clean cubic TaN(100) in a distorted geometry, Cl atom (bonded to Ta of the surface; one of 3 alike) of reacted SnCl4 (split into Cl2Sn (on Ta) and 2 × Cl (on Ta)), surface coverage 0.65 nm⁻²
functional: r²SCAN+rVV10
remark: the thin slab distorts; the surface is metastable, as it has a lower form; other products may be lower
bond length between adsorbate Cl and surface Ta: 2.43 Å
vertical position with respect to the top non-H surface atom prior to adsorption: 1.9 Å